With ωB97M-V//ωB97X-D3(BJ), we obtain for ZrF$_{2}$(OH)$_{2}$⁻(g) → ZrF(OH)$_{2}$(g) + F⁻(g) (remark: not checked against measurements; the ion is at best metastable; a dipole-bound anion wouldn't show in this basis) a dissociation energy at 0 K of 3.24 eV. With PBE0-D3(BJ), we obtain for the gas-phase reaction WF4Cl2 → WF3Cl2 + F an initial-state W-F bond length for the ligand that is lost of 1.836 angstrom, a total Wiberg-Mayer bond order to the dissociating ligand of 0.82, a relaxed stretching force constant of the bond being broken of 489 N/m, a Q$_{Bader}$(L), L = leaving ligand, reactant geometry of -0.60 e and an electronic dissociation energy to unrelaxed fragments of 515 kJ/mol.